DFT results

compound & case & theory & remark & ¹⁷O C_Q [MHz] \\
\hline
am-InGaZnO4 & O atom (bonded to 1 In, 1 Ga and 1 Zn; 2.18 Å from the defect) at an O vacancy holding two H (charge +2; as one H on metal and a hydroxyl; the missing O was bonded to 1 In and 2 Ga; nearest metals Ga at 1.9 Å, Ga at 2.1 Å, In at 2.3 Å, Zn at 2.9 Å and Zn at 3.1 Å) & HSE06 on r2SCAN geometries & such values missed their lab check; a learned potential made the glass; includes a lasting rearrangement of the glass & 3.70 \\